r²SCAN run on chlorine substituting for scandium at the Σ3 (112)[1-10] symmetric tilt grain boundary in L1_2 Al3Sc, substituting on the most open Sc site, one solute atom per 1.64 nm² (remark: not checked against measurements) finished: solute segregation energy, referenced to a substitutional site in bulk Al3Sc (negative values favour segregation) = -2.00 eV